| Compound | Case | Functional | Remark | Result |
|---|---|---|---|---|
| AsH₃ on the 2×1 reconstructed Ge(100) surface terminated by one H per dimer atom | molecular adsorption, coverage 0.78 nm⁻² | HSE06-D3//r2SCAN+rVV10 | not checked against measurements | adsorption energy (negative if bound) -0.33 eV |
| gas-phase reaction HfCpCl3 + SiH3OH → Hf(OSiH3)CpCl2 + HCl | second reactant: a molecular model of a lone silanol, in its smallest model; surface modeled: silica | ωB97X-D3(BJ) | - | Hf-O distance (new bond in the first product) 1.93 Å; Hf-O Mayer bond order (new bond in the first product) 1.04; Hirshfeld charge on the Hf in the first product 0.64 e; H-Cl distance (new bond in the second product) 1.28 Å; H-Cl Mayer bond order (new bond in the second product) 0.99 |
| AlN(0001), with three F for every four top Al atoms | etch step *AlF + HF(g) → *AlF-F + H (on 1 N) (HF splitting its H-F bond), at a site with one N that starts bonded to Al at 1.91, Al at 1.91, Al at 1.91 and Al at 1.91 Å, 1.00 nm² cell | HSE06-D3(BJ)//r2SCAN+rVV10 | one edge is a state of the slab's back; the polar slab has an unscreened field | calculated gap of the thin slab with its surface states (before the step) 3.95 eV; highest occupied level of the slab (before the step, relative to vacuum) -9.03 eV; lowest unoccupied level of the slab (before the step, relative to vacuum) -5.08 eV; calculated gap of the thin slab with its surface states (with the products adsorbed) 3.95 eV |
| amorphous In-Ga-Zn oxide (In:Ga:Zn = 5:1:6) | O atom (bonded to 1 In and 3 Zn; 3.54 Å from the defect) at interstitial H (charge +1; as a hydroxyl; nearest metals In at 2.6 Å, In at 2.6 Å, In at 2.7 Å, In at 2.8 Å and Zn at 3.5 Å) | HSE06 on r2SCAN geometries | such values missed their lab check; a learned potential made the glass; includes a lasting rearrangement of the glass | quadrupole coupling C_Q of ¹⁷O -1.27 MHz |